## Ca2ScIn2GaO8 (Cm)
HSE06 results
calculated smallest direct band-gap energy Eg,dir: 3.27 eV
mass per unit volume: 4.92 g/cm3
formation energy ΔEcp relative to the most competing phases: 111 meV/atom

## cubic perovskite PbZrO3
HSE06, on the structure from r²SCANh, of the electrons alone, at long wavelengths results
n (HSE06): 2.392
Δn (HSE06): 0.000
experimental value: PbZrO3 (Pbam): refractive index = 2.16 (at 589 nm, least principal value)